Calculated properties

LaAuS2O (P21, no. 4) by PBEsol -> shear modulus (Hill average) 13.70 GPa, Young's modulus (Hill average) 38.03 GPa, highest zone-centre vibration of the computed cell 503.3 cm⁻¹, Poisson's ratio (Hill average) 0.388, longitudinal speed of sound in a polycrystal 3.485 km/s, transverse speed of sound in a polycrystal 1.492 km/s
Sn2Ge4Se2Te3S (Cm) by PBEsol -> density 6.026 g/cm³, mean distance to the nearest neighbour 2.749 Å, lattice constant a 21.88 Å, lattice constant b 4.114 Å, lattice constant c 7.103 Å, β of the conventional cell 108.4 °
MoSe2 (P63mc) by r2SCAN+rVV10 -> lowest optical phonon at the zone centre (negative if imaginary) 27.04 cm⁻¹
Hf2GaO (R3m, no. 160) by LDA -> volume 15 Å³/atom
Tl2Ga2S3Te (P3m1, no. 156), pressurized to 1 GPa by r2SCAN+D3(BJ) (remark: without LO-TO splitting) -> highest zone-center phonon frequency 283 cm-1
PbFCl-type LaSeF (P4/nmm, no. 129) by PBEsol (remark: doubtful) -> static dielectric constant 18
In3GaP3Sb (R3m, no. 160) by HISS -> calculated band gap 1.2 eV
Ga4AlBN6 (R3), at 8 GPa by HSE06 -> change in volume -3.344 %